OsGa2 (Fddd), (001)-oriented surface, 8.7 Å thick film | HISS (remark: doubtful: the k-mesh, or the interpolation on it, may be too coarse) | WF 4.5 eV
NbRh, (001) film, about 11 Å thick | DFT-PBEsol | WF 4.4 eV
PdNiSn2 (P-3m1), (10-10)-oriented surface, 6.9 Å thick film | DFT-PBEsol | WF 4.3 eV
TiCuAl2 (R-3m), (11-20)-oriented surface, 7.1 Å thick film | DFT-HSE06 | WF 3.9 eV
Hf2PdCu (P4/mmm), (110)-oriented surface, 4.6 Å thick film | DFT-PBEsol | WF 4.1 eV
LiYCu2P2 (P-3m1), (10-10) surface, 13.6 Å film | DFT-r2SCAN | WF 4.5 eV
La2Cu2O5 (C2/m), (100)-oriented surface, 6.1 Å thick film | DFT-PBEsol (remark: doubtful) | WF 4.5 eV
Nb8Ni (I4/mmm), (100)-oriented surface, 19.1 Å thick film | DFT-PBEsol | WF 3.8 eV
In2TeS4 (I4/m), (100)-oriented surface, 3.6 Å thick film | WC | WF 6.0 eV
In6GaBi2 (C2/m), (110)-oriented surface, 9.3 Å thick film | DFT (LDA) | WF 4.1 eV
PtPb2 (I4/mcm), (100)-oriented surface, 13.9 Å thick film | SOGGA | WF 3.6 eV
Ti2Pd2Sn (R-3m), (10-11)-oriented surface, 3.7 Å thick film | DFT-PBEsol | WF 3.7 eV